DFT results

Calculations on Th(111)/AlN(0001)A with r²SCAN+rVV10 with HSE06 band edges (remark: this method failed a lab check: a barrier's change between two metals on one substrate) yield an electron barrier height of 2.61 eV and a hole barrier height of 3.04 eV. Calculations on TiN(100)/Li₂ZrF₆(101̄0) with r²SCAN+rVV10 with HSE06 band edges (remark: this method failed a lab check: a barrier's change between two metals on one substrate) yield an electron barrier height of 1.10 eV and a hole barrier height of 7.89 eV.